Computed values

1. CuCo7Nb3Ti (No. 160), Ag dopant on a Cu site, 1 out of 4: PET-MAD-S 1.6 (machine-learned potential) substitution energy 1.43 eV
2. Rh2ScSi2 (No. 139), Ni dopant on a Rh site, 1 out of 10: GGA-PBEsol substitution energy 0.79 eV
3. SrPt2B (P3212), Ga substituting for B, 1 in 9: PET-OMat-S (machine-learned potential) substitution energy -0.32 eV
4. MnN (No. 139), Au dopant on a Mn site, 1 out of 16: MS-B86bl (remark: doubtful: it includes the strain energy of another functional's geometry) substitution energy 5.38 eV